Calculated properties

r²SCAN with HSE06 band edges gives a V_Sr center in ordered Sr₀.₅Ca₀.₅O (I4₁/amd) a no. of unpaired electrons for defect charge -1 of 1 and a no. of unpaired electrons for defect charge -2 of 0.00.